According to r²SCAN+rVV10, MgHgSn2As4 (#82) has a rms displacement along one axis at 298 K (Mg) of 0.128 Å, a rms displacement along one axis at 298 K (Hg) of 0.159 Å, a rms displacement along one axis at 298 K (Sn) of 0.108 Å and a rms displacement along one axis at 298 K (As) of 0.113 Å.

At the HSE06 + SOC level, conduction-band electrons in Ba5Sb4 (#64) shows a Seebeck coefficient at 600 K (doping 1e+18 per cm³) of -547 μV/K, a Seebeck coefficient at 600 K (doping 1e+19 per cm³) of -546 μV/K, a Seebeck coefficient at 600 K (doping 1e+20 per cm³) of -351 μV/K and a Seebeck coefficient at 600 K (doping 1e+21 per cm³) of -152 μV/K.

According to r²SCAN and r²SCAN+rVV10, RbLaSe2 (#166) has a static dielectric constant of 11.3.

According to r2SCAN meta-GGA, YBi(PO4)2 (#119) has a rms displacement at 298 K (O, c) of 0.074 Å and a rms displacement at 298 K (O, perpendicular to c) of 0.097 Å.

According to r²SCAN+U, double perovskite Sr2MnUO6 has a mean on site force constant (Sr) of 105 N/m, a mean on site force constant (Mn) of 129 N/m, a mean on site force constant (U) of 672 N/m and a mean on site force constant (O) of 140 N/m.

According to r²SCAN + SOC, free holes in Ag2BeSiTe4 (#82) has a Seebeck coefficient at 600 K (doping 1e+18 per cm³) of 523 μV/K, a Seebeck coefficient at 600 K (doping 1e+19 per cm³) of 332 μV/K, a Seebeck coefficient at 600 K (doping 1e+20 per cm³) of 177 μV/K and a Seebeck coefficient at 600 K (doping 1e+21 per cm³) of 77 μV/K.

At the HSE06 + SOC level, free holes in MgSiAsP (#24) shows a highest power factor over relaxation time (300 K) of 20 ×10¹⁰ W/(m K² s), a highest power factor over relaxation time (600 K) of 44 ×10¹⁰ W/(m K² s) and a highest power factor over relaxation time (900 K) of 58 ×10¹⁰ W/(m K² s).

At the r2SCAN meta-GGA level, K3MnCrO8 (#160) shows an electron Frohlich coupling of 20.5, a hole Frohlich coupling of 8.37 and a mean longitudinal polar phonon of 26 meV.

According to r²SCAN+rVV10, Ba3TaAs3O (#62) (at 300 K) has a frequency below which heat is carried in 100 nm grains (50%) of 41 cm-1 and a frequency below which heat is carried in 100 nm grains (90%) of 85 cm-1.

According to r2SCAN meta-GGA, KNa2GaO3 (#62) (at 300 K) has a lattice thermal conductivity (a) of 1.6 W/(m K), a lattice thermal conductivity (b) of 2.3 W/(m K) and a lattice thermal conductivity (c) of 1.4 W/(m K).

At the r²SCAN+U level, Y2MgMnO6 (P21/c) (at 600 K) shows a lattice thermal conductivity (a) of 3.6 W/(m K), a lattice thermal conductivity (b) of 3.5 W/(m K) and a lattice thermal conductivity (c) of 3.6 W/(m K).

According to r2SCAN meta-GGA, Y2Ru (#140) has an electron phonon coupling lambda of 0.38, a three lowest branches share of lambda of 37 %, a superconducting temperature of 0.13 K, a superconducting temperature anisotropic of 0.12 K, a superconducting temperature by McMillan's formula of 0.15 K and a superconducting temperature by Allen and Dynes formula of 0.15 K.

At the r²SCAN + SOC level, conduction-band electrons in BaLa2ZnO5 (#140) shows a Seebeck coefficient at 900 K (doping 1e+18 per cm³) of -640 μV/K, a Seebeck coefficient at 900 K (doping 1e+19 per cm³) of -442 μV/K, a Seebeck coefficient at 900 K (doping 1e+20 per cm³) of -248 μV/K and a Seebeck coefficient at 900 K (doping 1e+21 per cm³) of -82 μV/K.

At the r²SCAN+U and HSE06 level, NiTiTaO6 (#102) shows a largest longitudinal e of 0.13 C/m², a largest longitudinal d of 0.6 pC/N, a largest shear d of 1.4 pC/N, a size of hydrostatic d of 0.2 pC/N, a largest longitudinal g of 1.9 mV m/N and a largest thickness coupling k2 of 0.0 %.

According to r²SCAN + SOC, free holes in Ta3Sb (#223) (remark: The undoped crystal's own electrons and holes change the coefficient by 10 μV/K or more up to 10²¹ per cm³ at 300 K, up to 10²¹ at 600 K and up to 10²¹ at 900 K, and the second set's often at heavier doping and lower temperature too. Those values hang on the overlap, and on giving electrons and holes the same relaxation time. HSE06 gives these bands no gap) has a Seebeck coefficient at 900 K (doping 1e+18 per cm³) of 14 μV/K, a Seebeck coefficient at 900 K (doping 1e+19 per cm³) of 15 μV/K, a Seebeck coefficient at 900 K (doping 1e+20 per cm³) of 18 μV/K and a Seebeck coefficient at 900 K (doping 1e+21 per cm³) of 45 μV/K.

At the HSE06 + SOC level, K4ZnAs2 (#166) shows a undoped conductivity over relaxation time (900 K) of 0.0026 ×10¹⁸ per Ω m s.